* ZrB2 (P6/mmm), dissolved Mg, rich limits set by the pure elements or spontaneous vacancies, ignoring other compounds: optB86b-vdW on r²SCAN geometries (remark: the same calculation in r2SCAN missed its lab check; may not be converged with the cell's size; this route is in doubt) Zr-rich equilibrium activation enthalpy of diffusion via V_Zr, with its most stable site as the zero of energy 10.89 eV, activation energy for Zr-vacancy-mediated diffusion at equilibrium under B-rich conditions, referenced to the most stable site 7.73 eV